Simulation summary

Within HSE12, a (110)-oriented slab of Cd2ZnSe3 (about 8 Å thick ({21-30} on the underlying hexagonal axes)) is found to have a theoretical band gap of 2.97 eV. MgRh5Zn4 in P4/mmm was studied in DFT (PBEsol), where its theoretical band gap equals 0.00 eV. The (010) surface of Bi2InS4I in C2/m (7.9 Å film) was studied in HSE06 hybrid DFT, where its theoretical band gap equals 3.00 eV. Within HISS, ordered AlP0.6As0.4(100) surface in C2, monoclinic (13.2 Å film) is found to have a theoretical band gap of 1.07 eV. La4HfAs5(100) surface in I4, tetragonal (14.1 Å film) was studied in HSE06 hybrid DFT, where its theoretical band gap equals 0.00 eV. Within r2SCAN+SOC, the (10-11) surface of Hf10Ga6C in P-31m (8.7 Å film) is found to have a theoretical band gap of 0.00 eV. K2HOBr in P21/m, monoclinic was studied in TASK, where its theoretical band gap equals 6.92 eV. VWSn(110) surface in I4/mmm, tetragonal (8.9 Å film) was studied in HSE06 hybrid DFT, where its theoretical band gap equals 0.00 eV. Within r2SCAN meta-GGA, Nb6MoRu(100) surface in I4/mmm, tetragonal (9.1 Å film) is found to have a theoretical band gap of 0.00 eV. VMoN2 in P-6m2, hexagonal was studied in HSE06 hybrid DFT, where its theoretical band gap equals 0.00 eV. A (100)-oriented slab of BaRh2GeP (about 8 Å thick, with Ru for the outermost Rh) was studied in HSE06 hybrid DFT, where its theoretical band gap equals 0.00 eV. BaMg2Si2 in I4/mmm, tetragonal was studied in DFT-LDA, where its theoretical band gap equals 0.00 eV.